Y2PI2 [R-3m]; r2SCAN+D4; shear modulus G: 16 GPa; Young's modulus (Y): 41 GPa